Calculated properties

FePdPt₂ intermetallic (P4/mmm) (-0.75% strain applied along the [110] axis) was studied in r2SCAN, where its volume per atom equals 14.6 Å3/atom.